{"compound": "melt-quenched amorphous InGaZnO4 (quench rate 270 K/ps)", "system": "O atom (bonded to 2 In and 2 Zn; 3.53 Å from the defect) at an O vacancy holding one H (charge +1; as H on metal; the missing O was bonded to 1 In, 1 Ga and 1 Zn; nearest metals Ga at 1.8 Å, Zn at 1.9 Å, In at 2.2 Å, Zn at 3.2 Å and Ga at 3.2 Å)", "method": "LAK on r2SCAN geometries", "remark": "such values missed their lab check; a learned potential made the glass", "¹⁷O QCC (C_Q) [MHz]": 1.99}